Simulation summary

We ran GGA-PBEsol on Sn₆Te₄Se (space group C2, No. 5) (remark: doubtful: the cell and its end members may not have kept one structure) and found that its Sn₆Se₅–Sn₆Te₅ mixing energy (C2/m endmembers as reference) is 2.753 meV atom⁻¹.